Simulation summary

[DFT-HSE06] C38-type MnAlGe, +2% biaxial strain in the (110) plane, other dimensions held (remark: doubtful): energy relative to the unstrained cell = 8.150 meV/atom, mean in-plane stress, positive in tension = 3.572 GPa
[DFT-r2SCAN] orthorhombic Mg5S3SeTe in #44, +2.25% shear strain between [100] and [010]: energy relative to the unstrained cell = 0.491 meV/atom, shear stress = 0.276 GPa